Sc3BrCl2I6 in Cm
functional: LDA
remark: doubtful: it includes the strain energy of another functional's geometry
energy of mixing from ScBrI2 and ScClI2 in the Cm structure: 0.061 meV/atom